Compound	Space group	Case	Method	Remark	Result
hydroxylated α-cristobalite SiO<sub>2</sub>(101) surface with a single-silanol density of 4.9 OH/nm²	-	etch step (*O)3SiF + HF(g) + NH3(g) → (*O)2SiF2 + *OH + NH3(g) (HF breaking the Si-O back bond, with NH3 as the proton's relay), 1.63 nm² surface cell	rev-vdW-DF2//r²SCAN+rVV10	r2SCAN+rVV10 missed its lab check on barriers; a better way to the gas may need less	overall barrier height with desorption, max(E<sub>j</sub> − E<sub>i</sub>) for state j after state i 1.82 eV
amorphous InGaZnO4	-	reaction In-O + NH3 → In-NH2 + H-O of one molecule with one In-O bond, at one 2.14 Å bond picked as typical, with the attacked In bonded to 6 O, and the leaving O to 1 Ga and 2 In at angles of 120° and 131° to the bond	r²SCAN+rVV10	barely checked against measurements; a learned potential made the glass; other bonds change too; probably about 0.2 eV too low, to judge by coupled cluster on molecules; the search is unsure in glasses with a metal	relative TS energy ΔE<sub>TS</sub> (w.r.t. the gas-phase reactant and guest-free glass) 2.06 eV; activation energy E<sub>a</sub> from the lowest-energy pre-reaction state at the bond 0.42 eV
magnesium oxide (MgO)	-	Os at the Mg position (Os<sub>Mg</sub>), net spin moment: 1 μB for charge +1, 0 μB for charge 0	HSE	-	mass-weighted structural difference ΔQ = (Σ m<sub>i</sub> ΔR_i²)^½ between charge states +1 and 0 1.05 amu^½ Å; maximum ionic displacement between the +1 and 0 charge states 0.09 Å
hydroxylated (0001) surface of wurtzite ZnO with 5.6 bridging OH groups per nm²	-	surface Zn atom (bonded to 3 O, and to O of the adsorbate; 1.2 Å below the adsorbate-free surface's top heavy atom) beside the adsorbed product of the step O-H* + Ti(OiPr)4 → O-Ti(OiPr)3* + iPrOH, adsorption density 0.92 nm⁻²	r²SCAN+rVV10	the slab has an unscreened polarization field; the product may have lower forms	shortest Zn-O bond distance 1.95 Å; Zn-O bond length (max) 2.01 Å; Zn(surface)-O(adsorbate) bond distance 1.98 Å
a-Si<sub>2</sub>N<sub>2</sub>O slab carrying 1.7 NH<sub>2</sub>, 3.4 OH and 3.4 NH per nm² of surface	-	etch step (*NH)(*O)SiF2 + HCl(g) → (*NH)SiClF2 + *OH (HCl breaking the Si-O back bond; once the site has reacted with 1 HF), at the Si (initially F 1.58/1.60 Å, O 1.62 Å, N 1.68 Å) where the 1.62 Å bond breaks, 1.18 nm² cell area	HSE06-D3(BJ)//r²SCAN+rVV10	not checked against measurements; a proton is already shared or passed in the adsorbed state; one patch of a glass that a learned potential made; one site of one small amorphous model; the surface is metastable, as it has a lower form	energy of adsorption before reaction (negative = favourable) -0.94 eV
Mo<sub>3</sub>Al	Pm-3n	Sc diffusion by exchange with a vacancy, substitutional on the Mo site, paired with V_Mo	optB86b-vdW on r²SCAN geometries	not checked against measurements	E<sub>b</sub>(solute–vacancy), with E<sub>b</sub> > 0 for attraction 0.70 eV
a-In–Ga–Zn–O with cation ratio In:Ga:Zn = 1:4:1	-	In atom (neighbours O at 2.03, 2.06, 2.08, 2.11 and 2.36 Å; nearest metal Ga at 3.05 Å), no defects, quench #3	LAK ΔSCF on r²SCAN geometries	not checked against measurements; a learned potential made the glass	ΔE<sub>B</sub>(In 3d) with respect to the pristine-film In average -0.45 eV
tetragonal (P42/nmc) HfO2 with Sr on 3.12% of the cation sites and Nb on 6.25% of the cation sites	-	stress-free, one quasi-random Hf29Nb2SrO64 cell	GGA-PBEsol	the same calculation in r2SCAN+rVV10 missed its lab check; the tetragonal cell is distorted, and is tetragonal only on average	tr(ε^S)/3 (static, relative) 31.2; lowest principal low-frequency permittivity at constant strain, electronic plus ionic 24.4; middle eigenvalue of the static dielectric tensor at fixed strain 32.9; largest principal static relative permittivity ε^S 36.4
Si(100)-2×1 with the dangling bond of every dimer atom saturated by one Cl	-	etch step Cl2(g) → Cl (on a further Si) + Cl (on a further Si and its neighbour Si), with the surface's Si-Si parted (the first reaction of Cl2 near the C-Si dimer bond of (*Si)2(*SiCl)CCl; C in place of the reacting Si atom), 1.18 nm² surface cell	RPBE//r²SCAN+rVV10	not checked against measurements	energy of adsorption before reaction (negative = favourable) 0.09 eV; product energy relative to the separated reactants 0.00 eV
H interstitial at the SiO<sub>2</sub>/Si<sub>0.75</sub>Ge<sub>0.25</sub>(110) interface (Si<sub>0.75</sub>Ge<sub>0.25</sub> strained to Si)	-	z = 0.4 Å into a-SiO<sub>2</sub> (z = 0 at interface 1), nearest bonded atoms 1 Si at q = +1 and 1 Si at q = -1	r²SCAN	one site in one model; shallow levels aren't counted; its rebonding leaves an atom further out short of a bond	lowest-energy charge state with the Fermi level at the Si<sub>0.75</sub>Ge<sub>0.25</sub> valence band edge 1 e; stable charge state at the CBM of Si<sub>0.75</sub>Ge<sub>0.25</sub> -1 e
amorphous oxide of Ga and Zn in the atomic ratio 1:1	-	Zn atom (bonded to 4 O; 3.52 Å from the defect) at interstitial H (charge -1; as H on metal; nearest metals Zn at 1.6 Å, Ga at 1.8 Å, Zn at 2.4 Å, Ga at 3.0 Å and Zn at 3.1 Å)	r²SCAN	such values missed their lab check; a learned potential made the glass; usually not the lowest form at this charge	⁶⁷Zn NQCC (C_Q) 21.8 MHz; asymmetry parameter η of the electric field gradient tensor 0.28
amorphous oxide of In and Ga in the atomic ratio 1:5	-	Ga atom (bonded to 4 O at 1.77 to 1.86 Å), no defects, quench #6	r²SCAN with semicore states	such values missed their lab check; a learned potential made the glass	⁷¹Ga quadrupole coupling C_Q (eQV_zz/h) -16.3 MHz
hexagonal MoSi<sub>2</sub>(10-11), Si termination, with H in a subsurface interstitial site	-	areal hydrogen concentration 1.4 nm⁻², lowest-energy configuration with the atom 2.15–4.3 Å below the surface	rev-vdW-DF2	-	maximum host-atom displacement Δr<sub>max</sub> 0.26 Å; lattice distortion energy of the host 0.31 eV
CH<sub>3</sub>* on Si-terminated CoSi<sub>2</sub>(111) precovered by CO* at 3.6 nm⁻²	-	surface cell area 1.12 nm²	r²SCAN+rVV10//rev-vdW-DF2	the same calculation in rev-vdW-DF2 missed its lab check on clean surfaces	adsorption energy E<sub>ads</sub> (negative = bound) -2.39 eV; E<sub>ads</sub> − E<sub>ads</sub>(clean surface), positive if weaker -0.05 eV
zinc at the coincidence-lattice interface between Ru(0001) and the Ta-terminated (0001) face of WC-type TaN	-	interfacial solute density of one atom per 1.01 nm², 16:13 surface cells in coincidence at 13.9°, TaN side strained by 2.2% and 2.2%	GGA-PBEsol	the same calculation in r2SCAN missed its lab check; an idealized interface, with no sites tried inside the TaN; the conductor would break within itself first	Rice-Wang change in work of separation per solute atom, solute on the Ru fracture surface (negative if embrittling) -0.71 eV
monoclinic HfO2	P21/c	Al on Hf's site next to W on Hf's site, charge +1, atom: Al with 6 O at 1.85 to 2.16 Å, part of the defect	r²SCAN	-	ground-state q<sub>Bader</sub>(Al) 2.52 e